{"compound": "Y2CrMoCSi2", "space_group": "Cm", "system": "(010) surface, 7.4 Å film", "method": "DFT-HSE06", "density of states within about 0.2 eV of the Fermi level [states/eV per atom]": 0.217}
{"compound": "Pt5W(100) surface", "space_group": "Cmmm", "system": "slab thickness = 5.8 Å", "method": "DFT-r2SCAN", "density of states within about 0.2 eV of the Fermi level [states/eV per atom]": 0.907}
{"compound": "BiLu2O2", "system": "film with its surfaces parallel to the (101) planes, film thickness ~7 Å, plane indexed on the ordered lattice, Y replacing the outermost Lu atoms", "method": "DFT-PBEsol", "density of states within about 0.2 eV of the Fermi level [states/eV per atom]": 0.211}
{"compound": "Al4CuNiRu2(100) surface", "space_group": "I4mm", "system": "slab thickness = 4.0 Å", "method": "DFT-r2SCAN", "density of states within about 0.2 eV of the Fermi level [states/eV per atom]": 0.600}
{"compound": "MoTa2Ti6", "space_group": "P-3", "method": "N12", "density of states within about 0.2 eV of the Fermi level [states/eV per atom]": 1.162}
{"compound": "GaGeSb", "space_group": "R-3m", "method": "DFT-PBEsol", "density of states within about 0.2 eV of the Fermi level [states/eV per atom]": 0.116, "shear modulus (Hill average) [GPa]": 30.08, "Young's modulus (Hill average) [GPa]": 76.24, "elastic constant C11 [GPa]": 94.02, "elastic constant C12 [GPa]": 34.78, "elastic constant C13 [GPa]": 29.72}
{"compound": "Ti2NbRu6Al3", "space_group": "P-3m1", "system": "(10-10) surface, 3.7 Å film", "method": "DFT-HSE06", "density of states within about 0.2 eV of the Fermi level [states/eV per atom]": 0.410}
{"compound": "Ag2Te2Se", "space_group": "C2/m", "system": "(100) surface, 13.8 Å film", "method": "TASK", "density of states within about 0.2 eV of the Fermi level [states/eV per atom]": 0.366}